DFT results

- MgHg2WN4 (I-42m): DFT-r2SCAN electron effective mass 0.37 m_e
- In5GaAlN7 (R3m), -1.5% strain applied along the [0001] axis: MS0 electron effective mass 0.11 m_e
- Ba3GeO5 (P-43m): DFT (LDA) electron effective mass 0.38 m_e
- Sr2Zr3O8 (C2/m), at 12 GPa: DFT-r2SCAN electron effective mass 1.21 m_e
- InGa3Al2N6 (C222): mBJ electron effective mass 0.26 m_e
- Ba3Sc4O9 (R-3): HLE16 electron effective mass 1.17 m_e
- C2H8ClNOGe (P-1), at 3 GPa: rVV10 electron effective mass 1.19 m_e
- Ba4CuAuSb2 (P4/mmm): DFT (LDA) electron effective mass 0.15 m_e
- C28H14O6 (P2_1/c): MVS electron effective mass 2.90 m_e
- C16H8Br2As2O2 (P2_1/c): HISS (remark: doubtful: the cells may differ in a second way, such as a distortion that only some of them made, so their differences needn't come from the stated change) electron effective mass 2.33 m_e
- PbMgAsO4F (C2/c): DFT-HSE06 electron effective mass 0.93 m_e
- demicheleite-(Br) (bismuth sulfobromide), +2.4% biaxial strain parallel to (010): rev-vdW-DF2 electron effective mass 0.38 m_e
- GaBr2 (gallium dibromide) (C2/m): rev-vdW-DF2 electron effective mass 0.37 m_e
- MgSc2GeO6 (R3): MS0 electron effective mass 0.74 m_e
- YNaPb2S4 (P2/m): DFT (LDA) (remark: doubtful) electron effective mass 0.33 m_e
- Au4AlGa3Te8 (P1), on the lattice of Ag4AlGa3Te8: DFT-PBEsol (remark: doubtful: the gap is so narrow that the bands may be inverted) electron effective mass 0.12 m_e